Computed values

formula; system; functional; ⁶⁹Ga nuclear quadrupole coupling eQV_zz/h [MHz]; spin density integrated over the atom's Voronoi cell [electrons]
wurtzite GaN; complex formed by As on the N site and a vacant Ga site, charge -2, spin 1/2, about Cs symmetry, nucleus: Ga with 4 N at 1.94 to 1.95 Å, 5.41 Å from the atom with the most spin, mean of 2 alike; r2SCAN on HSE06 geometries; 3.00; 0.003